Compound  Case  Functional  Remark  Result
N on O's site in amorphous InGaZnO4 (cooled at 3 K/ps)  at an O site originally bonded to Ga at 1.89 Å, Ga at 1.89 Å, Ga at 1.92 Å, Fermi level at the conduction band minimum, against ½N2 and ½O2  HISS  a learned potential made the glass; not checked against measurements, and a related check on crystals missed; one site in one model  energy required to form the defect in charge state -1 3.45 eV
α-cristobalite SiO$_{2}$(101) with an F coverage of 4.9 nm⁻²  ligand transfer F* + SOCl2 → Cl* + SOFCl, which hands Cl to a top Si atom (originally bonded to 3 O and 1 F), 1.63 nm² cell  transition-state theory on HSE06-D3(BJ)//r²SCAN+rVV10  r2SCAN+rVV10 missed its lab check on barriers  log10 of the pseudo-first-order rate constant in s⁻¹ per free site, from the gas at 1 Torr and 150 °C -25.7; log10 of the pseudo-first-order rate constant in s⁻¹ per free site, from the gas at 1 Torr and 250 °C -20.6; log10 of the pseudo-first-order rate constant in s⁻¹ per free site, from the gas at 1 Torr and 350 °C -17.1; log10 of the surface reaction rate constant in s⁻¹ at 150 °C, from the adsorbed state -18.2; log10 of the surface reaction rate constant in s⁻¹ at 250 °C, from the adsorbed state -12.4; log10 of the surface reaction rate constant in s⁻¹ at 350 °C, from the adsorbed state -8.5